{"formula": "cubic BaPt4Ga", "sg": "F-43m", "xc": "LDA (VWN)", "electronic DOS in a window of about ±0.2 eV centered on the Fermi energy [states/eV per atom]": 0.297}
{"formula": "chalcopyrite zinc tin nitride", "sg": "I-42d", "case": "+1% biaxial (001) strain at constant perpendicular cell length", "xc": "M06-SX", "theoretical direct gap Eg,dir [eV]": 1.534, "strain energy [meV per atom]": 1.618, "average in-plane normal stress (+ tensile, − compressive) [GPa]": 3.214}
{"formula": "rhombohedral Ga4AlP2As3", "sg": "R3m", "xc": "MS2", "theoretical direct gap Eg,dir [eV]": 1.424}
{"formula": "tetragonal InGa2AlSb4", "sg": "P-42m", "case": "(001) in-plane biaxial strain of -1%", "xc": "r2SCAN", "remark": "without LO-TO splitting", "top zone-centre optical mode [1/cm]": 315}
{"formula": "ecandrewsite (zinc metatitanate)", "xc": "rigid-ion Morse (force field)", "volume [A^3/atom]": 10.4}
{"formula": "rhombohedral LiCNS", "sg": "R3m", "xc": "PET-OMAD-S (machine-learned potential)", "second-order elastic constant C44 [GPa]": 6.02, "Poisson's ratio (Voigt–Reuss–Hill average)": 0.301, "aggregate compressional wave velocity VP [km s⁻¹]": 4.421, "transverse sound velocity vt of the polycrystalline aggregate [km s⁻¹]": 2.360, "Debye temperature ΘD from the average sound velocity [K]": 288.0}
{"formula": "Cd3HgS3Se", "sg": "P3m1", "xc": "PBEsol", "second-order elastic constant C13 [GPa]": 42.41, "second-order elastic constant C33 [GPa]": 91.17, "second-order elastic constant C44 [GPa]": 13.75, "Poisson's ratio (Voigt–Reuss–Hill average)": 0.372, "aggregate compressional wave velocity VP [km s⁻¹]": 3.723, "transverse sound velocity vt of the polycrystalline aggregate [km s⁻¹]": 1.680}
{"formula": "tetragonal Cu2SnSiS4", "sg": "I-42m", "xc": "LDA", "remark": "doubtful: it includes the strain energy of another functional's geometry", "ΔHf [eV atom⁻¹]": -0.48}
{"formula": "orthorhombic Hg4CdSe4Te", "sg": "Imm2", "xc": "MACE-MPA-0 (machine-learned potential)", "B0 [GPa]": 39}
{"formula": "orthorhombic TiTaB2", "sg": "Amm2", "xc": "OFR2", "electronic DOS in a window of about ±0.2 eV centered on the Fermi energy [states/eV per atom]": 0.382, "avg. Fermi velocity vF [10⁵ m/s]": 4.661}
{"formula": "cubic Ti6IrBi", "sg": "Pm-3", "case": "+1.5% biaxial (001) strain at constant perpendicular cell length", "xc": "HSE06", "theoretical electronic band gap [eV]": 0.00}
{"formula": "tetragonal CsKLi2Se2", "sg": "P4mm", "xc": "PBEsol", "B0 [GPa]": 20}